orthorhombic Li₂Fe₂Mo₃O₁₂ (Pbcn, no. 60) was studied in r²SCAN+U, where its mean Bader charge (Li) equals 0.91 e, its mean Bader charge (Fe) equals 1.59 e, its mean Bader charge (Mo) equals 2.78 e and its mean Bader charge (O) equals -1.11 e.
Within r2SCAN, orthorhombic La₁₁Pt₄In₉ (Cmmm, no. 65) is found to have a mean Bader charge (La) of 1.32 e, a mean Bader charge (Pt) of -1.64 e and a mean Bader charge (In) of -0.88 e.
orthorhombic CaCe₃P₄ (Cmmm, no. 65) was studied in r2SCAN, where its mean Bader charge (Ca) equals 1.46 e, its mean Bader charge (Ce) equals 1.72 e and its mean Bader charge (P) equals -1.66 e.
W2Ru5Ir (I4/mmm) was studied in r2SCAN, where its mean Bader charge (W) equals 1.01 e, its mean Bader charge (Ru) equals -0.25 e and its mean Bader charge (Ir) equals -0.79 e.
Within r2SCAN, CaAu6In2 (C2/m) is found to have a mean Bader charge (Ca) of 1.40 e, a mean Bader charge (Au) of -0.49 e and a mean Bader charge (In) of 0.77 e.
Within r²SCAN+rVV10, C14H11N2O11Tb (P-1) is found to have a mean Bader charge (N) of -1.32 e, a mean Bader charge (H) of 0.45 e, a mean Bader charge (Tb) of 2.30 e, a mean Bader charge (C) of 0.66 e and a mean Bader charge (O) of -1.26 e.
trigonal Ca₂Pt₇Si₁₂ (P-3, no. 147) was studied in r2SCAN, where its mean Bader charge (Ca) equals 1.42 e, its mean Bader charge (Pt) equals -1.80 e and its mean Bader charge (Si) equals 0.81 e.
Within r2SCAN, A15 V₃Rh is found to have a mean Bader charge (V) of 0.68 e and a mean Bader charge (Rh) of -2.03 e.